DFT results

[r2SCAN meta-GGA] cubic Si in #227, Cl interstitial at the 90° Shockley partial dislocation, Burgers vector 1/6⟨112⟩, line along ⟨110⟩, glide plane (111), core structure: glide set, with the double-period reconstruction, one defect per 15.4 Å of line (remark: this method missed its lab check): defect–dislocation binding energy at E_F = E_V + 0.07 eV, positive for attraction = 1.77 eV, defect–dislocation binding energy at E_F = E_V + 0.59 eV, positive for attraction = 1.77 eV